Computed values

Formula; System; Theory; Result
(110) c-BP surface; 8.0 Å thick film; PBE; "mean NN distance 1.929 Å; slab thickness d between the centres of the outermost atoms 6.719 Å; minimum interatomic distance 1.899 Å"
(111) L12 MnPt3 surface; 11.2 Å thick film; r2SCAN; electron work function 5.16 eV